{"compound": "Zr5In7Ga5Sn3", "space_group": "Cccm", "method": "r2SCAN", "rigidity modulus [GPa]": 64, "Young's modulus (Y) [GPa]": 156}
{"compound": "Ni6Sn2Si", "space_group": "P-62m", "method": "r2SCAN", "rigidity modulus [GPa]": 46, "Young's modulus (Y) [GPa]": 125}
{"compound": "Mg2IrO4", "space_group": "Imma", "method": "r2SCAN", "rigidity modulus [GPa]": 63, "Young's modulus (Y) [GPa]": 167}
{"compound": "Ti7Rh10Ga3", "space_group": "C2/m", "method": "r2SCAN", "rigidity modulus [GPa]": 70, "Young's modulus (Y) [GPa]": 188}
{"compound": "Ta2Ir2GaSb", "space_group": "I-42d", "method": "r2SCAN+rVV10", "rigidity modulus [GPa]": 84, "Young's modulus (Y) [GPa]": 222}
{"compound": "Bi2ZnO5", "space_group": "Pbca", "method": "r2SCAN", "rigidity modulus [GPa]": 42, "Young's modulus (Y) [GPa]": 111}
{"compound": "ZnAlAsS", "space_group": "R3m", "method": "r2SCAN", "rigidity modulus [GPa]": 40, "Young's modulus (Y) [GPa]": 102}
{"compound": "MgCdZnAs2", "space_group": "P3m1", "method": "r2SCAN", "rigidity modulus [GPa]": 14, "Young's modulus (Y) [GPa]": 37}
{"compound": "Ba2FePdCuZnAs4", "space_group": "Pccm", "method": "r2SCAN", "rigidity modulus [GPa]": 26, "Young's modulus (Y) [GPa]": 69}
{"compound": "NaMgTaIr", "space_group": "P4/nmm", "method": "r2SCAN", "rigidity modulus [GPa]": 26, "Young's modulus (Y) [GPa]": 65}
{"compound": "Mn2WAl", "space_group": "Fm-3m", "method": "r2SCAN", "rigidity modulus [GPa]": 80, "Young's modulus (Y) [GPa]": 204}
{"compound": "AgHgRu2O7", "space_group": "Imma", "method": "r2SCAN", "rigidity modulus [GPa]": 85, "Young's modulus (Y) [GPa]": 220}
{"compound": "Mg2Be6Te3Se5", "space_group": "Pm", "method": "r2SCAN+rVV10", "rigidity modulus [GPa]": 33, "Young's modulus (Y) [GPa]": 85}
{"compound": "Mg9Sb2Te6", "space_group": "P-3m1", "method": "r2SCAN+rVV10", "rigidity modulus [GPa]": 22, "Young's modulus (Y) [GPa]": 58}
{"compound": "K2CuV2O8", "space_group": "P21", "method": "r2SCAN+U", "rigidity modulus [GPa]": 15, "Young's modulus (Y) [GPa]": 39}
{"compound": "ScAl31N32", "space_group": "P-43m", "method": "r2SCAN", "rigidity modulus [GPa]": 126, "Young's modulus (Y) [GPa]": 313}